Computed values

| compound | symmetry | case | theory | CBM depth below vacuum [eV] |
|---|---|---|---|---|
| monoclinic C5H6O6U(011) surface | P2_1/c, monoclinic | terminated by half a layer of O over H, from the bulk band edges | r2SCAN+rVV10 | 4.91 |